monoclinic Sr2VO7P (Cm) was studied in DFT-r2SCAN, where its avg. Bader charge (Sr) equals 1.69 e, its avg. Bader charge (V) equals 2.28 e, its avg. Bader charge (P) equals 3.87 e and its avg. Bader charge (O) equals -1.36 e.

Within DFT-r2SCAN, trigonal Al2Zn2Au4Sr3 (P-3m1) is found to have an avg. Bader charge (Sr) of 1.42 e, an avg. Bader charge (Au) of -1.78 e, an avg. Bader charge (Zn) of -0.06 e and an avg. Bader charge (Al) of 1.49 e.

Within DFT-r2SCAN, cubic AlRhZrMg (F-43m) is found to have an avg. Bader charge (Mg) of 1.52 e, an avg. Bader charge (Zr) of 1.20 e, an avg. Bader charge (Rh) of -2.94 e and an avg. Bader charge (Al) of 0.22 e.

Within DFT-r2SCAN, tetragonal Pd2Fe (I4/mmm) is found to have an avg. Bader charge (Fe) of 0.78 e and an avg. Bader charge (Pd) of -0.39 e.

V4AlSiC2 (P-6m2) was studied in DFT-r2SCAN, where its avg. Bader charge (V) equals 1.14 e, its avg. Bader charge (Al) equals -0.28 e, its avg. Bader charge (Si) equals -0.79 e and its avg. Bader charge (C) equals -1.75 e.

Within DFT-r2SCAN, Sr3Ga2HfO8 (P-3m1) is found to have an avg. Bader charge (Sr) of 1.63 e, an avg. Bader charge (Ga) of 1.89 e, an avg. Bader charge (Hf) of 2.68 e and an avg. Bader charge (O) of -1.42 e.

Within DFT-r2SCAN, Sr2Au3InGa4 (P-4m2) is found to have an avg. Bader charge (Sr) of 1.42 e, an avg. Bader charge (Au) of -1.18 e, an avg. Bader charge (In) of 0.07 e and an avg. Bader charge (Ga) of 0.16 e.

Within DFT-r2SCAN, monoclinic Bi2LaLi3S6 (C2/m) is found to have an avg. Bader charge (Li) of 0.91 e, an avg. Bader charge (La) of 1.91 e, an avg. Bader charge (Bi) of 1.36 e and an avg. Bader charge (S) of -1.23 e.

Within DFT-r2SCAN, orthorhombic FeHfSc2 (Pnma) is found to have an avg. Bader charge (Sc) of 1.27 e, an avg. Bader charge (Hf) of -0.01 e and an avg. Bader charge (Fe) of -2.52 e.

monoclinic RbSbO2 (C2/c) was studied in DFT-r2SCAN, where its avg. Bader charge (Rb) equals 0.85 e, its avg. Bader charge (Sb) equals 1.81 e and its avg. Bader charge (O) equals -1.33 e.

Within DFT-r2SCAN, orthorhombic In3PtNb12 (Pmmm) is found to have an avg. Bader charge (Nb) of 0.37 e, an avg. Bader charge (Pt) of -2.02 e and an avg. Bader charge (In) of -0.81 e.

Within DFT-r2SCAN, monoclinic Ti20Ge9Sb3 (Pm) is found to have an avg. Bader charge (Ti) of 1.08 e, an avg. Bader charge (Ge) of -1.83 e and an avg. Bader charge (Sb) of -1.72 e.

Within r2SCAN+rVV10, rhombohedral ScKTeSe (R3m) is found to have an avg. Bader charge (K) of 0.78 e, an avg. Bader charge (Sc) of 1.77 e, an avg. Bader charge (Te) of -1.21 e and an avg. Bader charge (Se) of -1.34 e.

Within DFT-r2SCAN, tetragonal Mg2SrSi (P4/nmm) is found to have an avg. Bader charge (Sr) of 1.29 e, an avg. Bader charge (Mg) of 0.80 e and an avg. Bader charge (Si) of -2.89 e.

Within DFT-r2SCAN, LuYO3 (C2) is found to have an avg. Bader charge (Lu) of 2.18 e, an avg. Bader charge (Y) of 2.21 e and an avg. Bader charge (O) of -1.46 e.

Within DFT-r2SCAN, hexagonal CuNiBa2As2 (P-6m2) is found to have an avg. Bader charge (Ba) of 1.28 e, an avg. Bader charge (Ni) of -0.23 e, an avg. Bader charge (Cu) of -0.07 e and an avg. Bader charge (As) of -1.13 e.

monoclinic InSrBr2Cl (P2_1/m) was studied in r2SCAN+rVV10, where its avg. Bader charge (Sr) equals 1.61 e, its avg. Bader charge (In) equals 0.74 e, its avg. Bader charge (Br) equals -0.76 e and its avg. Bader charge (Cl) equals -0.82 e.

CoNi (I41/amd) was studied in DFT-r2SCAN, where its avg. Bader charge (Co) equals 0.13 e and its avg. Bader charge (Ni) equals -0.13 e.

Within r2SCAN+rVV10, tetragonal Bi2Sr5O2 (P4/mmm) is found to have an avg. Bader charge (Sr) of 1.42 e, an avg. Bader charge (Bi) of -2.00 e and an avg. Bader charge (O) of -1.55 e.

Within DFT-r2SCAN, Y2H2S (P-3m1) is found to have an avg. Bader charge (Y) of 1.70 e, an avg. Bader charge (H) of -0.91 e and an avg. Bader charge (S) of -1.56 e.

monoclinic GdRb3Br2Cl4 (C2) was studied in r2SCAN+rVV10, where its avg. Bader charge (Rb) equals 0.86 e, its avg. Bader charge (Gd) equals 2.08 e, its avg. Bader charge (Br) equals -0.76 e and its avg. Bader charge (Cl) equals -0.78 e.

Within DFT-r2SCAN, monoclinic Ga3Ag3Sr (P2_1/m) is found to have an avg. Bader charge (Sr) of 1.39 e, an avg. Bader charge (Ag) of -0.30 e and an avg. Bader charge (Ga) of -0.16 e.

Within r2SCAN+rVV10, rhombohedral CdMg3I8 (R-3m) is found to have an avg. Bader charge (Mg) of 1.68 e, an avg. Bader charge (Cd) of 0.90 e and an avg. Bader charge (I) of -0.74 e.

Within DFT-r2SCAN, SrRuGa6 (P4/mmm) is found to have an avg. Bader charge (Sr) of 1.34 e, an avg. Bader charge (Ru) of -0.94 e and an avg. Bader charge (Ga) of -0.07 e.

Within DFT-r2SCAN, orthorhombic nickel digermanide (Cmce) is found to have an avg. Bader charge (Ni) of -0.25 e and an avg. Bader charge (Ge) of 0.13 e.

orthorhombic In4Pd3Sr8N5 (Immm) was studied in DFT-r2SCAN, where its avg. Bader charge (Sr) equals 1.39 e, its avg. Bader charge (Pd) equals -0.30 e, its avg. Bader charge (In) equals -0.53 e and its avg. Bader charge (N) equals -1.61 e.

Within DFT-r2SCAN, orthorhombic Ga7Zn2Mg (Cmmm) is found to have an avg. Bader charge (Mg) of 1.55 e, an avg. Bader charge (Zn) of 0.09 e and an avg. Bader charge (Ga) of -0.25 e.

triclinic C6H5Cl3Se (P-1) was studied in r2SCAN+rVV10, where its avg. Bader charge (C) equals -0.05 e, its avg. Bader charge (H) equals 0.08 e, its avg. Bader charge (Se) equals 1.11 e and its avg. Bader charge (Cl) equals -0.40 e.

Zn3BeS4 (R3m) was studied in DFT-r2SCAN, where its avg. Bader charge (Zn) equals 0.96 e, its avg. Bader charge (Be) equals 1.68 e and its avg. Bader charge (S) equals -1.14 e.

monoclinic Ga3Mo2Ta4C3 (C2/c) was studied in DFT-r2SCAN, where its avg. Bader charge (Ta) equals 1.42 e, its avg. Bader charge (Mo) equals 0.74 e, its avg. Bader charge (Ga) equals -0.54 e and its avg. Bader charge (C) equals -1.84 e.

mercury pyroantimonate pyrochlore was studied in DFT-r2SCAN, where its avg. Bader charge (Hg) equals 1.14 e, its avg. Bader charge (Sb) equals 3.15 e and its avg. Bader charge (O) equals -1.22 e.

Within DFT-r2SCAN, tetragonal MgSc4Y (P4/mmm) is found to have an avg. Bader charge (Y) of 0.53 e and an avg. Bader charge (Mg) of -0.70 e.